When Au2Zn3 in R-3m is calculated with HSE06, the density of states within about 0.2 eV of the Fermi level is 0.188 states/eV per atom. We ran HSE06 on Rh3NiGa2 intermetallic in P-3m1, no. 164 ([0001]–[11-20] shear strain: +0.75%) and found that its density of states within about 0.2 eV of the Fermi level is 0.181 states/eV per atom, its spin polarisation near the Fermi level is -15.10 %, its largest spin moment on one atom is 1.384 μB, its energy relative to the unstrained cell is 0.214 meV/atom and its shear stress is 0.676 GPa. When ScHf5 intermetallic in P-62m, no. 189 is calculated with vdW-DF-cx, the density of states within about 0.2 eV of the Fermi level is 0.686 states/eV per atom. We ran r²SCAN+rVV10 on Ti2ZnN in P63/mmc (-2.4% uniaxial strain along [1-100]) and found that its density of states within about 0.2 eV of the Fermi level is 0.543 states/eV per atom, its energy relative to the unstrained cell is 6.993 meV/atom and its uniaxial stress, positive in tension is -6.907 GPa. When TiTa3 intermetallic in P4/nmm, no. 129 (in the TiV3 lattice) is calculated with LDA, the density of states within about 0.2 eV of the Fermi level is 1.265 states/eV per atom. When ordered RuGa0.5Al0.5 in Fm-3m, no. 225 is calculated with SOGGA, the density of states within about 0.2 eV of the Fermi level is 0.815 states/eV per atom and the mean Fermi velocity is 5.115 10⁵ m/s. When Mo3Rh2Ni intermetallic in P-6m2, no. 187 is calculated with PBEsol+SOC, the density of states within about 0.2 eV of the Fermi level is 0.947 states/eV per atom. When distrontium cuprate in Immm, no. 71 (+2.4% biaxial (001) strain at constant perpendicular cell length) is calculated with HSE12, the density of states within about 0.2 eV of the Fermi level is 0.080 states/eV per atom, the energy relative to the unstrained cell is 11.10 meV/atom and the mean in-plane stress, positive in tension is 4.831 GPa. We ran PBEsol on the lanthanum copper germanide La4Cu3Ge in Pmm2, no. 25 ((001) biaxial strain, ε = +1.6%) and found that its density of states within about 0.2 eV of the Fermi level is 1.129 states/eV per atom, its energy relative to the unstrained cell is 1.328 meV/atom and its mean in-plane stress, positive in tension is 0.438 GPa. We ran r2SCAN on the lanthanum rhodium platinum boride LaRh2PtB in P4/mmm, no. 123 (in the YRh2PtB lattice) and found that its density of states within about 0.2 eV of the Fermi level is 0.159 states/eV per atom. We ran HSE06 on AgAl5 intermetallic in P1, no. 1 (remark: doubtful) and found that its density of states within about 0.2 eV of the Fermi level is 0.372 states/eV per atom. When Al5P2As2Bi in R3m, no. 160 is calculated with optB88-vdW, the density of states within about 0.2 eV of the Fermi level is 0.071 states/eV per atom. We ran PBEsol on VPd2Ag in P4/mmm and found that its density of states within about 0.2 eV of the Fermi level is 0.929 states/eV per atom, its mean Fermi velocity is 3.396 10⁵ m/s, its shear modulus (Hill average) is 67.36 GPa, its Young's modulus (Hill average) is 179.5 GPa, its elastic constant C11 is 300.7 GPa and its elastic constant C12 is 95.58 GPa. We ran PBEsol on TiNi5 intermetallic in Cmmm, no. 65 (uniaxial [001] strain of -1%) and found that its density of states within about 0.2 eV of the Fermi level is 1.054 states/eV per atom, its energy relative to the unstrained cell is 0.553 meV/atom and its uniaxial stress, positive in tension is -1.607 GPa. When In4Bi intermetallic in P-3m1, no. 164 (uniaxial [1-100] strain of -1.6%) is calculated with HSE06, the density of states within about 0.2 eV of the Fermi level is 0.381 states/eV per atom, the energy relative to the unstrained cell is 0.859 meV/atom and the uniaxial stress, positive in tension is -0.460 GPa. We ran OFR2 on La2Rh2Sb in Immm and found that its density of states within about 0.2 eV of the Fermi level is 0.503 states/eV per atom.